Simulation summary

| compound | symmetry | system | functional | result |
|---|---|---|---|---|
| palladium | Fm-3m | (111) intrinsic stacking fault | RPBE on r²SCAN geometries | fault energy per unit area 129 mJ/m² |
| layered hexagonal (held flat) AlN with Zn on 6.25% of the cation sites and compensating vacancies on 2.08% of the N sites | - | stress-free, one quasi-random Al45Zn3N47 cell | r²SCAN+rVV10 | crystal volume per cation-sublattice site 19.66 Å³; c/a ratio 1.256 |